Simulation summary

| Formula | Space group | Method | Remark | C12 [GPa] | C13 [GPa] | C33 [GPa] | C44 [GPa] | Largest atomic spin magnetic moment [μ_B] | Poisson's ratio (Hill) |
|---|---|---|---|---|---|---|---|---|---|
| MnFeNi2 | R3m | DFT-PBEsol | doubtful | 142.5 | 79.86 | 452.1 | 103.2 | 1.071 | 0.258 |
| PdNi | P3m1 | DFT-PBEsol | - | 165.1 | 139.6 | 342.8 | 60.66 | 0.818 | 0.339 |